First-principles data

a-SiO2 terminated by OH at an areal density of 4.1 nm⁻², band of the Hf-N stretch of N bonded to two C and Hf (mixed with the skeletal bend at N bonded to two C and Hf; one mode per cell) at the reacting site after the step O-H* + O-Hf(C5H5)(NMe2)2* → (O)2Hf(C5H5)(NMe2)* + HNMe2 (earlier: HfCp(NMe2)3 binds at O-H and loses NMe2 as HNMe2), simulation cell of 1.5 nm² by r²SCAN+rVV10 (remark: one small patch, and a learned potential made the glass; the product may have lower forms; less sure, as it couples to atoms that were held) -> share of the assigned vibration in the band 40 %